| compound | space group | functional | result |
|---|---|---|---|
| LiCuP3O9 | P-1 | r2SCAN+U | nearest neighbours (P–O) 1.47 Å; nearest neighbours (Cu–O) 1.93 Å; nearest neighbours (Li–O) 1.97 Å |
| Ca5Al5Bi intermetallic | P-6m2, hexagonal | r2SCAN | wavelength (dip in reflectance) 510 nm; reflectance (dip in reflectance) 53 % |
| Zr2MoAu intermetallic | P4/mmm, tetragonal | r2SCAN | nearest neighbours (Zr–Mo) 2.87 Å; nearest neighbours (Zr–Au) 2.98 Å |
| Sn3PSe2 | I4/mmm | r2SCAN+rVV10 | bulk modulus 57 GPa |